According to r²SCAN, monoclinic YScPd2Sb2 (space group Pm) has a mean Bader basin volume (Y) of 15.6 Å³, a mean Bader basin volume (Sc) of 11.9 Å³, a mean Bader basin volume (Pd) of 23.0 Å³ and a mean Bader basin volume (Sb) of 30.7 Å³.
According to r²SCAN+rVV10, Cs2NbNiS4 (space group Fddd) has a field gradient Vzz (Cs) of -3.69 ×10²¹ V/m², a field gradient's asymmetry (Cs) of 0.86, a quadrupole coupling size (Cs) of 0.306 MHz, a highest NQR line (Cs) of 0.060 MHz, a field gradient Vzz (Ni) of -17.2 ×10²¹ V/m² and a field gradient's asymmetry (Ni) of 0.17.